Computed values

dissociation step *AlH(CH₃) → *AlH + *CH₃ on the (111) facet of Al₃Sc terminated by both Al and Sc by rev-vdW-DF2 → Al-C distance in the transition state (breaking bond) 2.21 Å, magnitude of the transition state's imaginary frequency (rigid slab) 49 cm-1, zero-point correction to the forward barrier -0.05 eV
reaction Al(CH₃)₃Br* → Al(CH₃)₂Br* + CH₃* on Al-terminated γ-TiAl(110) by rev-vdW-DF2 → Al-C distance in the transition state (breaking bond) 3.11 Å, magnitude of the transition state's imaginary frequency (rigid slab) 22 cm-1, net Bader charge on the adsorbate in the transition state -0.95 e, zero-point correction to the forward barrier -0.02 eV
Al(CH₂CHCH₂)* → Al* + CH₂CHCH₂* on the Al/Ir-terminated IrAl(110) surface by rev-vdW-DF2 → Al-C distance in the transition state (breaking bond) 2.99 Å, magnitude of the transition state's imaginary frequency (rigid slab) 121 cm-1, net Bader charge on the adsorbate in the transition state 0.43 e, zero-point correction to the forward barrier -0.04 eV
the reaction Al(CH3)2(Cp)* → Al(CH3)2* + (Cp)* on Al-terminated RuAl(100) by rev-vdW-DF2 → Al-C distance in the transition state (breaking bond) 2.61 Å, magnitude of the transition state's imaginary frequency (rigid slab) 159 cm-1, net Bader charge on the adsorbate in the transition state -0.86 e, zero-point correction to the forward barrier -0.01 eV
the reaction Al(CH3CH(CH2)CH3)Cl2* → AlCl2* + CH3CH(CH2)CH3* on Al-terminated Al3Ti(110) by rev-vdW-DF2 (remark: the saddle has no imaginary mode on a rigid slab) → Al-C distance in the transition state (breaking bond) 2.15 Å, net Bader charge on the adsorbate in the transition state -1.21 e, zero-point correction to the forward barrier -0.02 eV
the reaction Al(CH3CH(CH2)CH3)2(dmap)* → Al(CH3CH(CH2)CH3)(dmap)* + CH3CH(CH2)CH3* on Al/Ni-terminated NiAl(110), dmap: 1-dimethylamino-2-propoxide by rev-vdW-DF2 → Al-C distance in the transition state (breaking bond) 2.52 Å, magnitude of the transition state's imaginary frequency (rigid slab) 54 cm-1, net Bader charge on the adsorbate in the transition state -0.42 e, zero-point correction to the forward barrier -0.01 eV
reaction Al(Me-amd)(CH3)* → Al(Me-amd)* + CH3* on Al-terminated θ-CuAl2(001), Me-amd: N,N'-dimethylacetamidinate by rev-vdW-DF2 (remark: the barrier may be too low, as DFT didn't follow the whole path) → Al-C distance in the transition state (breaking bond) 2.62 Å, magnitude of the transition state's imaginary frequency (rigid slab) 62 cm-1, net Bader charge on the adsorbate in the transition state 0.00 e, zero-point correction to the forward barrier -0.03 eV
reaction Al(N(CH3)2)(CH3)2* → Al(N(CH3)2)(CH3)* + CH3* on Mo(111) by rev-vdW-DF2 (remark: the saddle has no imaginary mode on a rigid slab) → Al-C distance in the transition state (breaking bond) 2.67 Å, net Bader charge on the adsorbate in the transition state -0.38 e, zero-point correction to the forward barrier -0.03 eV
Al(N(CH₃)₂)(C₂H₅)* decomposition to Al(N(CH₃)₂)* and C₂H₅* on aluminum-terminated Al₃Ta(110) by rev-vdW-DF2 (remark: the saddle has no imaginary mode on a rigid slab) → Al-C distance in the transition state (breaking bond) 2.72 Å, net Bader charge on the adsorbate in the transition state -0.48 e, zero-point correction to the forward barrier -0.05 eV
the reaction Al(CH3)2Cl* → Al(CH3)Cl* + CH3* on Al/Rh-terminated RhAl(110) by rev-vdW-DF2 → Al-C distance in the transition state (breaking bond) 2.68 Å, magnitude of the transition state's imaginary frequency (rigid slab) 18 cm-1, net Bader charge on the adsorbate in the transition state 0.21 e, zero-point correction to the forward barrier -0.02 eV
reaction Al(Cp)* → Al* + (Cp)* on Al/Co-terminated CoAl(110) by rev-vdW-DF2 → Al-C distance in the transition state (breaking bond) 2.56 Å, magnitude of the transition state's imaginary frequency (rigid slab) 71 cm-1, net Bader charge on the adsorbate in the transition state 0.43 e, zero-point correction to the forward barrier -0.09 eV
reaction Al(acac)(CH3)* → Al(acac)* + CH3* on Rh(211), acac: acetylacetonate by rev-vdW-DF2 → Al-C distance in the transition state (breaking bond) 2.78 Å, magnitude of the transition state's imaginary frequency (rigid slab) 79 cm-1, net Bader charge on the adsorbate in the transition state 0.65 e, zero-point correction to the forward barrier -0.05 eV